transition state of the gas-phase ligand exchange Pt(MeCp)(CH3)3 + Al(C2H5)3 → Pt(C2H5)(MeCp)(CH3)2 + Al(C2H5)2(CH3), singlet PES, step 2/2
functional: ωB97X-D3(BJ)
modulus of the imaginary frequency ω‡: 150 cm-1
internuclear distance R(Pt–Al) of the additional bond between the two reactant fragments: 2.76 Å
Mayer bond index of the additional Pt–Al bond joining the two reactants: 0.17
Hirshfeld fragment charge (first reactant): 0.13 e

gas-phase transition state leading from Ru(C6H6) and HBr to the oxidative-addition product RuH(C6H6)Br, on the singlet potential energy surface
functional: ωB97X-D3(BJ)
remark: spin-contaminated
modulus of the imaginary frequency ω‡: 522 cm-1
Hirshfeld fragment charge (first reactant): -0.13 e
absolute net spin population of the first-reactant fragment: 0.01